DFT results

TaN in P-6m2, free-standing 1.07 nm diameter [0001] nanowire, 24 atoms per repeat, as Ta12N12, in a competing spin state with moments of up to 0.3 μB that sum to 0 μB by RPBE on rescaled r2SCAN geometries (remark: functionals differ widely on its moments) → relative energy per cell of 24 atoms (reference spin state: largest moment 0.08 μB, sum of moments 0 μB) 0.007 eV